Calculated properties

r2SCAN meta-GGA run on ScCoSn (Pnma) finished: electrons per atom (filled shells, Sc 3d) = 1.9, band centre from the Fermi level (filled shells, Sc 3d) = -1.84 eV, electrons per atom (filled shells, Co 3d) = 7.9, band centre from the Fermi level (filled shells, Co 3d) = -2.04 eV, electrons per atom (filled shells, Sn 5s) = 1.4, band centre from the Fermi level (filled shells, Sn 5s) = -8.07 eV
r2SCAN meta-GGA run on AlYS3 (R-3, #148) finished: field gradient Vzz (S) = -5.58 ×10²¹ V/m², field gradient's asymmetry (S) = 0.61, quadrupole coupling size (S) = 9.36 MHz, highest NQR line (S) = 4.96 MHz
r2SCAN meta-GGA run on Zn5Sm (P6/mmm, #191) finished: elastic constant (C11) = 139 GPa, elastic constant (C12) = 66.3 GPa, elastic constant (C13) = 54.8 GPa, elastic constant (C33) = 180 GPa, elastic constant (C44) = 66.9 GPa
r2SCAN meta-GGA run on VCrPd (P4/nmm) finished: resistivity times mean free path along worst axis = 70.3 ×10⁻¹⁶ Ω m²
HSE06 hybrid DFT run on C7H6S4 (P21/c, #14) finished: calculated band gap = 2.59 eV
r2SCAN+rVV10 run on C13H10Br2N2 (C2/c, #15) finished: mean electron effective mass = 2.90 electron masses
r2SCAN+rVV10 run on CdTl2GeS4 (I-42m, #121) finished: energy above hull = 0.0 meV/atom, cohesive energy = 3.37 eV/atom, density = 6.14 g/cm³, formation energy with spin-orbit coupling = -0.531 eV/atom
r2SCAN meta-GGA run on BiLiAs2O7 (C2, #5) finished: electron density of states mass = 1.1 m_e, effective density of conduction states at 300 K = 2.7e+19 per cm³, distance to the next conduction band = 1.06 eV, hole mass = 1.5 m_e, hole density of states mass = 2.7 m_e, effective density of valence states at 300 K = 1.1e+20 per cm³
r2SCAN meta-GGA run on In2Y6CO (Fm-3m, #225) finished: interband ε2 (0.5 eV) = 0.07, interband ε2 (0.75 eV) = 0.63, interband ε2 (1 eV) = 6.3, interband ε2 (1.25 eV) = 18, interband ε2 (1.5 eV) = 20, interband ε2 (2 eV) = 25
r2SCAN meta-GGA run on ZnCo6Sc12 (Im-3, #204) finished: volume = 18.8 Å³ per atom
r2SCAN+U run on IrRh2CoO8 (P2/m, #10) finished: states at the Fermi level per eV per atom of its element (Co 3d) = 0.19, states at the Fermi level per eV per atom of its element (Rh 4d) = 0.70, states at the Fermi level per eV per atom of its element (Ir 5d) = 0.80, states at the Fermi level per eV per atom of its element (O 2p) = 0.30
r2SCAN meta-GGA run on Ir2Y5O12 (C2/m, #12) finished: electron mass (at 2° from a) = 14 m_e, electron mass (along b) = 27 m_e, electron mass (at 2° from the normal to the ab plane) = 32 m_e
r2SCAN+rVV10 shifted to the HSE06 gap run on C3H3N3S3 (P-1, #2) finished: onset of direct absorption at 1 per μm = 3.14 eV, calculated onset above band gap = 0.14 eV, onset of direct absorption at 10 per μm = 3.55 eV, direct absorption at 589 nm = 0.00 per μm, efficiency of an ideal solar cell 0.5 μm thick by direct absorption = 3.0 %
r2SCAN+rVV10 run on RhF4 (Cmmm, #65) finished: volume = 12.3 Å³ per atom
r2SCAN meta-GGA run on ordered BaGa0.25Al0.75 (Pmm2, #25) finished: mean Bader charge (Ba) = 1.07 e, mean Bader charge (Ga) = -1.69 e, mean Bader charge (Al) = -0.87 e
r2SCAN shifted to the HSE06 gap run on ScNaKF5 (C2/c, #15) finished: refractive index at 589 nm (along c) = 1.38, refractive index at 589 nm (along b) = 1.40, refractive index at 589 nm (perpendicular to the bc plane) = 1.41